Ta_5 cluster on the bare TiN(111) surface with Ti as the outermost layer (most stable structure located, not reacted with the substrate) was studied in RPBE (remark: the same calculation in r2SCAN+rVV10 missed its lab check; the program warned about an electronic state; the slab's magnetism may be an artefact), where its energy gain per atom on clustering of isolated adatoms (positive if clustering is favourable) equals 1.01 eV and its detachment energy of one atom to an isolated adatom equals 1.13 eV.
a 6-atom W cluster on α-cristobalite SiO2(101) with 4.9 single silanols per nm² (lowest form found, unreacted with the surface) was studied in r2SCAN+rVV10 (remark: this method missed its lab check; may include a change of the surface itself; rests on an intact structure that is metastable against reacting with the surface), where its energy gain per atom on clustering of isolated adatoms (positive if clustering is favourable) equals 4.51 eV, its detachment energy of one atom to an isolated adatom equals 5.78 eV, its energy per metal atom referenced to the bulk phase of the metal equals 3.60 eV, its mean adsorption energy per atom relative to free atoms (positive = exothermic) equals 4.75 eV, its energy required to break up into separate 4- and 2-atom clusters on the surface equals 7.60 eV and its energy required to break up into separate 3- and 3-atom clusters on the surface equals 8.68 eV.
Within r2SCAN+rVV10, Bi_5 cluster on Si(111):H with each top-layer Si atom bonded to one H (most stable structure located, not reacted with the substrate) (remark: this method missed its lab check; rests on an intact structure that is metastable against reacting with the surface) is found to have an energy gain per atom on clustering of isolated adatoms (positive if clustering is favourable) of 1.77 eV and a detachment energy of one atom to an isolated adatom of 1.32 eV.